Simulation summary

| Crystal | System | Theory | Remark | Result |
|---|---|---|---|---|
| HI adsorbed on hydroxylated α-Al2O3(0001), with 15.3 bridging OH per nm² | coverage 0.73 per nm², intact | ωB97M-V//r²SCAN+rVV10 | not checked against measurements; at best metastable, as a reacted form is lower in r2SCAN+rVV10 | adsorption energy (negative if bound) -0.43 eV |
| AlMe3 adsorbed on aminated monoclinic HfO2(001), with 3.8 bridging NH2 and 3.8 bridging OH per nm² | molecular adsorbate, areal density 0.95 nm⁻² | RPA+rSE@PBEsol//r²SCAN+rVV10 | not checked against measurements; counts from the monomer, though the vapour can be largely dimers; the surface is metastable, as it has a lower form | adsorption energy (negative if bound) -1.54 eV |
| Cl adsorbed on Si(100)-(2×1):H, one H per dimer atom | surface coverage 0.85 /nm² | RPBE-D3//r²SCAN+rVV10 | not checked against measurements; a bond of the surface opens | adsorption energy (negative if bound) -1.97 eV; adsorption energy (against half a free Cl2 molecule) -0.68 eV |
| HfF4 adsorbed on TiN(111), with a full layer of O in the places of the next N, and H on one O in three | coverage 1.08 per nm², intact | r²SCAN+rVV10 | not checked against measurements; an idealized termination | adsorption energy (negative if bound) -1.88 eV |
| Mo(CO)6 on the bare MgO(100) surface | molecular adsorbate, areal density 0.71 nm⁻² | RPBE-D3//r²SCAN+rVV10 | not checked against measurements; a bond of the surface opens | adsorption energy (negative if bound) -0.26 eV |
| W(CO)6 adsorption on isolated single-layer h-BN without a substrate | molecular adsorbate, areal density 0.74 nm⁻² | HSE06-D3//r²SCAN+rVV10 | not checked against measurements | adsorption energy (negative if bound) -0.44 eV |
| adsorption structure of H2 on dehydrated a-SiO2 bearing 1.4 free OH nm⁻² and strained, surface-exposed silicon atoms | molecular adsorbate, areal density 0.69 nm⁻² | rev-vdW-DF2//r²SCAN+rVV10 | the same calculation in r2SCAN+rVV10 missed its lab check; one small patch, and a learned potential made the glass; the surface is metastable, as it has a lower form | adsorption energy (negative if bound) -0.08 eV |
| Mo(CO)6 on clean amorphous InGaZnO4 | molecular adsorbate, areal density 0.86 nm⁻² | RPBE-D3//r²SCAN+rVV10 | not checked against measurements; one small patch, and a learned potential made the glass | adsorption energy (negative if bound) -0.82 eV |
| atomic F adsorbed on Al-terminated RuAl(100) precovered with 4.7 I per nm² | 1.07 nm² cell | optB88-vdW//rev-vdW-DF2 | the same calculation in rev-vdW-DF2 missed its lab check on clean surfaces | adsorption energy (negative if bound) -5.57 eV; change in adsorption energy from the clean surface (positive if weaker) 0.40 eV |
| TiI4 on Ti-covered, Si-terminated TiSi2(111) (C54 phase, Ti coverage 17.6 nm⁻²) | in-plane cell area 1.36 nm² | RPBE//rev-vdW-DF2 | the same calculation in rev-vdW-DF2 missed its lab check on clean surfaces; an adsorbed state may be short-lived; it may split as it lands | adsorption energy (negative if bound) -4.48 eV |
| CH2CHC(O)CHCHCCH on Mo(110) | - | RPBE//rev-vdW-DF2 | the same calculation in rev-vdW-DF2 missed its lab check | adsorption energy (negative if bound) -4.89 eV; formation energy (against CH4(g), H2O(g) and H2(g)) 7.38 eV |
| C2H2 adspecies on the Si termination of CoSi2(111) | - | RPBE//rev-vdW-DF2 | the same calculation in rev-vdW-DF2 missed its lab check | adsorption energy (negative if bound) -1.85 eV; formation energy (against CH4(g) and H2(g)) 2.69 eV |
| Si3H8 on (110)-oriented tetragonal MoSi2 with a mixed Mo/Si terminating layer | - | optB88-vdW//rev-vdW-DF2 | the same calculation in rev-vdW-DF2 missed its lab check; an adsorbate has partly split | adsorption energy (negative if bound) -2.82 eV; formation energy (against SiH4(g) and H2(g)) -2.63 eV |
| Si(nPr)Cl3 adsorbed on bare monoclinic WO3(001) | molecular adsorbate, areal density 0.92 nm⁻² | ωB97M-V//r²SCAN+rVV10 | not checked against measurements; at best metastable, as a reacted form is lower in r2SCAN+rVV10 | adsorption energy (negative if bound) -0.91 eV |
| tricarbonyl(1,3-cyclohexadiene)ruthenium adsorbed on W(110), with half a layer of O in threefold hollows (2×1) | molecular adsorbate, areal density 0.88 nm⁻² | rev-vdW-DF2 | not checked against measurements; a bond of the surface opens | adsorption energy (negative if bound) -2.20 eV |
| RhF4/RhSi(011) (MnP-type, Si-terminated, axes b < a < c) | - | optB88-vdW//rev-vdW-DF2 | the same calculation in rev-vdW-DF2 missed its lab check | adsorption energy (negative if bound) -6.05 eV; formation energy (against Rh(s), HF(g) and H2(g)) -1.30 eV |
| NH2 adsorbed on bare NiSi(010), in the setting Pnma, whose b is the shortest axis | coverage 0.89 per nm², intact | vdW-DF2 | not checked against measurements; the thin slab distorts; the surface is metastable, as it has a lower form | adsorption energy (negative if bound) -3.07 eV |
| 2,2,6,6-tetramethyl-3,5-heptanedione (enol) adsorbed on bare Cu2O(111) | molecular adsorbate, areal density 0.81 nm⁻² | RPBE-D3//r²SCAN+rVV10 | at best metastable, as a reacted form is lower in r2SCAN+rVV10 | adsorption energy (negative if bound) -1.53 eV |
| atomic H adsorbed on AlN(10-10), with one OH on each top Al and one H on each top N | surface coverage 1.08 /nm² | r²SCAN+rVV10 | not checked against measurements; the surface is metastable, as it has a lower form | adsorption energy (negative if bound) -0.12 eV; adsorption energy (against half a free H2 molecule) 2.21 eV |
| BuNH2 adsorbed on bare α-MoO3(010) | coverage 0.77 per nm², intact | ωB97M-V//r²SCAN+rVV10 | - | adsorption energy (negative if bound) -0.47 eV |
| hexafluoroacetylacetone (enol) adsorbed on hydroxylated anatase TiO2(001), with 4.7 terminal OH per nm² | molecular adsorbate, areal density 0.78 nm⁻² | r²SCAN+rVV10 | not checked against measurements; the real surface's reconstruction is left out | adsorption energy (negative if bound) -0.91 eV |
| N2 adsorbed on the chlorine-terminated Si0.5Ge0.5(100) surface with a (2×1) dimer reconstruction and a single Cl on each dimer atom | molecular adsorbate, areal density 0.82 nm⁻² | HSE06-D3//r²SCAN+rVV10 | not checked against measurements; one random arrangement of the alloy | adsorption energy (negative if bound) -0.11 eV |
| SiH4 on the fluorinated (0001) surface of wurtzite ZnO, bridging F density 5.6 nm⁻² | molecular adsorbate, areal density 0.92 nm⁻² | rev-vdW-DF2//r²SCAN+rVV10 | not checked against measurements; the slab has an unscreened polarization field; a bond of the surface opens | adsorption energy (negative if bound) -0.23 eV |
| Br/Ge(100) adatom system (clean substrate, p(2×2) asymmetric-dimer model) | surface coverage 0.78 /nm² | RPBE-D3//r²SCAN+rVV10 | the same calculation in r2SCAN+rVV10 missed its lab check | adsorption energy (negative if bound) -2.69 eV; adsorption energy (against half a free Br2 molecule) -1.57 eV |
| AlI/Al3Sc(111) with mixed Al/Sc termination | - | optB88-vdW//rev-vdW-DF2 | the same calculation in rev-vdW-DF2 missed its lab check | adsorption energy (negative if bound) -2.07 eV; formation energy (against Al(s), HI(g) and H2(g)) -1.75 eV |
| AlHI2 adspecies on the Al termination of Al3Ta(110) | - | RPBE//rev-vdW-DF2 | the same calculation in rev-vdW-DF2 missed its lab check | adsorption energy (negative if bound) -1.71 eV; formation energy (against Al(s), HI(g) and H2(g)) -3.16 eV |
| Mo(CO)6 adsorbed on Mo/N-terminated β-Mo2N(001) | - | r²SCAN+rVV10//rev-vdW-DF2 | the same calculation in rev-vdW-DF2 missed its lab check | adsorption energy (negative if bound) -4.10 eV; formation energy (against Mo(s), CH4(g), H2O(g) and H2(g)) 9.06 eV |
| Co(acac)2 adsorbed on Co/Si-terminated CoSi(100) precovered with 15.4 Si per nm² | 1.56 nm² cell, acac: acetylacetonate | r²SCAN+rVV10//rev-vdW-DF2 | the same calculation in rev-vdW-DF2 missed its lab check on clean surfaces; the surface itself rearranges; the layer is metastable; the slab's lower magnetic state isn't used; may be bound too weakly, as this method favours another spin | adsorption energy (negative if bound) -1.98 eV; change in adsorption energy from the clean surface (positive if weaker) 0.83 eV |
| SiF3CH3 adspecies on the Si termination of Mo3Si(110) | - | optB88-vdW//rev-vdW-DF2 | the same calculation in rev-vdW-DF2 missed its lab check | adsorption energy (negative if bound) -0.41 eV; formation energy (against CH4(g), SiH4(g), HF(g) and H2(g)) -4.43 eV |
| SiMe3(NHSiMe3) adsorbed on hydroxylated rutile SnO2(110), with 4.7 terminal OH and 4.7 bridging OH per nm² | molecular adsorbate, areal density 0.78 nm⁻² | ωB97M-V//r²SCAN+rVV10 | not checked against measurements; depends on the slab's thickness | adsorption energy (negative if bound) -0.83 eV |
| Al(C2H5)3 adsorbed on Al-terminated θ-CuAl2(001) precovered with 2.2 dmap per nm² | 1.83 nm² cell, dmap: 1-dimethylamino-2-propoxide | RPBE//rev-vdW-DF2 | the same calculation in rev-vdW-DF2 missed its lab check on clean surfaces; the surface itself rearranges; it may split as it lands | adsorption energy (negative if bound) 0.24 eV |
| octafluorocyclobutane adsorbed on bare Ir(111) | molecular adsorbate, areal density 0.98 nm⁻² | r²SCAN+rVV10 | this method missed its lab check | adsorption energy (negative if bound) -0.46 eV |